SnSi2O6 in C222, ordered, space group P2, 33% unlike pairs | DFT-PBEsol (remark: doubtful: a label or description may not fit the structure that was computed) | energy relative to the C222 ordering with 67% unlike pairs 17.64 meV per atom